Ba2 N1 O3 Re1 [Cmcm] | HSE06 | magnitude of the largest Re magnetic moment within atomic spheres 0.39 μ_B | magnitude of the largest N magnetic moment within atomic spheres 0.10 μ_B
Fe2 Mo1 O9 Sr3 [C2/m] | HSE06 | magnitude of the largest Fe magnetic moment within atomic spheres 3.96 μ_B
Cl1 O4 P1 V1 [C2/c] | HSE06 | magnitude of the largest V magnetic moment within atomic spheres 0.79 μ_B
Ba4 Bi1 Ga1 [C2/c] | HSE06 | magnitude of the largest Ga magnetic moment within atomic spheres 0.12 μ_B
Cu₂(SeO₃)₂·H₂O [P2₁/c] | HSE06 | magnitude of the largest Cu magnetic moment within atomic spheres 0.78 μ_B
O3 V1 Yb1 [P1̄] | HSE06 | magnitude of the largest V magnetic moment within atomic spheres 1.50 μ_B | magnitude of the largest Yb magnetic moment within atomic spheres 0.97 μ_B; vs lab value: O3 V1 Yb1 (distorted perovskite, Pnma): ordered moment 1.2 μB (for V, 4.2 K, neutron diffraction)
Cu2Mn(PO4)2 [P1] | HSE06 | magnitude of the largest Mn magnetic moment within atomic spheres 4.18 μ_B | magnitude of the largest Cu magnetic moment within atomic spheres 0.79 μ_B
In2CrSnCl6 [P-1] | HSE06 | magnitude of the largest Cr magnetic moment within atomic spheres 3.44 μ_B